At the GGA-PBE level, orthorhombic CaCu₃Zn₂ (Cmmm) (biaxially strained by -3% in the (010) plane) (remark: doubtful) shows a mean in-plane stress (negative in compression) of -4.508 GPa.
According to r²SCAN, monoclinic CdZnO₂ (Cm) (biaxially strained by -4.5% in the (001) plane, cell otherwise fixed) has a mean in-plane stress (negative in compression) of -12.79 GPa.
At the LDA level, tetragonal Ca₂CuO₂Cl₂ (I4/mmm) (biaxially strained by -1% in the (001) plane) (remark: doubtful) shows a mean in-plane stress (negative in compression) of -2.635 GPa.
According to r²SCAN, monoclinic LaBi₃O₈ (Cm) (biaxially strained by +4.5% in the (100) plane, cell otherwise fixed) has a mean in-plane stress (negative in compression) of 7.675 GPa.
According to r²SCAN, W3MoO12 (P4/mmm) (+2.4% biaxial strain in the (110) plane) has a mean in-plane stress (negative in compression) of 9.991 GPa.
According to GGA-PBE, beta-NaFeO2-type ZnGeN₂ (biaxially strained by +2.4% in the (001) plane, cell otherwise fixed) has a mean in-plane stress (negative in compression) of 8.622 GPa.
At the r²SCAN level, CaZrO3 (Cm) (-2.4% biaxial strain in the (010) plane, other dimensions held) shows a mean in-plane stress (negative in compression) of -8.135 GPa.
At the GGA-PBEsol level, tetragonal BaSrHf₂O₆ (P4/mmm) (biaxially strained by -1.5% in the (001) plane) shows a mean in-plane stress (negative in compression) of -6.671 GPa.
At the GGA-PBEsol level, monoclinic In₆Sn (C2/m) (biaxially strained by +1.5% in the (001) plane, cell otherwise fixed) shows a mean in-plane stress (negative in compression) of 1.525 GPa.
According to PBE+SOC, rhombohedral In₅Sn (R32) (biaxially strained by -2% in the (0001) plane) has a mean in-plane stress (negative in compression) of -0.225 GPa.
According to PBE+D3(BJ), HfSSe (P2/m) (+3% biaxial strain in the (100) plane) has a mean in-plane stress (negative in compression) of 4.140 GPa.
According to GGA-PBE, rhombohedral ScGaO₃ (R32) (biaxially strained by +2% in the (0001) plane, cell otherwise fixed) has a mean in-plane stress (negative in compression) of 8.408 GPa.